First-principles data

Crystal  Space group  Case  Functional  Result
Al2Ga3P2As3  Cm  -  mBEEF  direction-averaged hole mass m_h (harmonic mean) 0.341 m_e
CaTaNbRu3  I4/mmm  -  PBEsol  formation energy from the elements -0.21 eV/atom
(010) diiron carbide surface  Pbcm  7.3 Å film  r2SCAN  magnetic moment per atom 1.41 μB per atom
La2CoAg  P21/m  (010) surface, 6.7 Å film  PBEsol  density of states N(E) averaged over approximately E_F ± 0.2 eV 0.722 states/eV per atom